DFT results

## SrGa2P2 [R-3m]
r2SCAN results
upper limit of the phonon spectrum: 345 cm⁻¹
highest long-wavelength LO phonon frequency ωLO: 345 cm⁻¹
mean phonon frequency: 196 cm⁻¹
Debye temperature from the first moment of the phonon density of states: 376 K
largest frequency gap in the phonon band structure: 18 cm⁻¹
zero-point vibrational energy (ZPVE): 36.5 meV atom⁻¹

## Bi2OF4 [#15], electron carriers
HSE06 with spin–orbit coupling results
thermoelectric power at 900 K and a carrier density of 1e+18 cm⁻³: -740 uV/K
thermoelectric power at 900 K and a carrier density of 1e+19 cm⁻³: -542 uV/K
thermoelectric power at 900 K and a carrier density of 1e+20 cm⁻³: -344 uV/K
thermoelectric power at 900 K and a carrier density of 1e+21 cm⁻³: -152 uV/K

## LaSiBO5 [#144]
r2SCAN results
position of the strongest Raman peak: 399 cm⁻¹
% of total integrated Raman intensity in the dominant peak: 14
Raman efficiency of the strongest peak: 19 ×10⁻⁹ per cm per sr
total Raman scattering efficiency S: 140 ×10⁻⁹ per cm per sr
average electronic dielectric constant: 3.27

## CuAuS4 [#13]
r2SCAN results
static dielectric constant κ: 19.9